ωB97M-V/SMD//B3LYP-D4 gives the aqueous Si(SiH3)2(OH)-GeH3 + OH⁻ reaction (Si–Ge cleavage, SiGe cluster model) (3 additional explicit water molecules, 1 M etchant, direct pathway without adduct formation) (remark: this method missed its lab check) an electronic energy of the reactant complex relative to the separated reactants of -80.3 kJ/mol, an electronic energy of the first transition state relative to the separated reactants (Si-O forms and Si-Ge breaks) of -25.2 kJ/mol, an electronic energy of the intermediate relative to the separated reactants (with the bond broken and a new group on the center) of -89.4 kJ/mol, an electronic energy of the second transition state relative to the separated reactants (H transfer) of -62.1 kJ/mol and an electronic energy of the product complex relative to the separated reactants of -140.0 kJ/mol.